Calculated properties

crystal & space group & case & method & remark & result & expt. \\
\hline
YB$_2$ & - & (11-20) film, ca. 10 Å thick & GGA-PBEsol & - & density of states within about 0.2 eV of the Fermi level 0.478 states/eV per atom & - \\
rhombohedral SnHgS$_2$ & R3m, No. 160 & - & rSCAN & - & calculated band gap 0.6 eV & - \\
orthorhombic Ti$_3$Sn(001) surface & - & 7.0 Å thick & GGA-PBEsol & - & mean distance to the nearest neighbour 2.780 Å; distance between the film's outermost nuclei 5.190 Å; shortest distance between two atoms 2.715 Å & - \\
cubic Ga$_4$Sb$_3$As & P-43m, No. 215 & - & PET-OMat-S (machine-learned potential) & - & volume 28 Å³ per atom & - \\
MoReS2Se2 & Cm & sheet, 1 layer & PBE+D3(BJ) & - & formation energy -0.4 eV per atom & - \\
AcH2 & Fm-3m & F substituting for H, 1 in 32 & r²SCAN+D3(BJ)-ATM & - & density of states within about 0.4 eV of the Fermi level 0.276 states/eV per atom & - \\
tetragonal Bi$_2$O$_2$Se & I4/mmm, No. 139 & neutral Se interstitial ($\mathrm{Se_{i}}$), 25-site supercell, all Δμ = 0 relative to the elemental phases & AM05 & doubtful: it includes the strain energy of another functional's geometry & formation energy 2.9 eV & - \\
orthorhombic AlGa$_2$As$_3$ & Cmc2$_1$, No. 36 & - & r²SCAN & - & hole mass (harmonic mean over directions) 0.213 m_e & - \\
Sb$_2$Se$_2$Te & - & As-on-Te substitution (AsTe) in a sheet, substitution level 1/7 & GGA-PBE & doubtful: the moment doesn't fit the electron count, so bands are partly filled on this k-mesh & net spin moment of the cell 0.724 μB; largest spin moment on one atom 0.030 μB & - \\
cuprite Cu$_2$O & - & - & RPBE & doubtful: it includes the strain energy of another functional's geometry & formation energy -0.3 eV per atom & formation enthalpy -168.6 kJ/mol (cubic) \\
delta-TaNi$_3$(100) surface & - & 10.6 Å thick & GGA-PBEsol & - & density of states within about 0.2 eV of the Fermi level 0.600 states/eV per atom & - \\
hexagonal Ti$_2$OS$_2$ & P-6m2, No. 187 & - & GGA-PBEsol & - & formation energy -1.9 eV per atom & - \\
cubic SnS$_2$(001) surface & Fd-3m, No. 227 & 7.9 Å thick & GGA-PBE & - & calculated band gap 0.9 eV & bulk SnS2 (P-3m1): band gap 2.17 eV \\
Mg3ZnS4 & Pm-3m & neutral S vacancy (next to 6 Mg), 32-atom cell, from the pure elements & GGA-PBEsol & doubtful: it includes the strain energy of another functional's geometry & formation energy 3.7 eV & - \\
monoclinic CaV$_2$O$_6$ & C2/m, No. 12 & neutral vacant O site ($\mathrm{Va_{O}}$) (site 3 of 3), 27-atom supercell & PW91 & - & net spin moment of the cell 2 μB; largest spin moment on one atom 1.715 μB & - \\
rhombohedral TiNiSi$_4$(11-20) surface & R-3m, No. 166 & 7.3 Å thick & GGA-PBE & - & mean distance to the nearest neighbour 2.346 Å; distance between the film's outermost nuclei 5.546 Å; shortest distance between two atoms 2.279 Å & - \\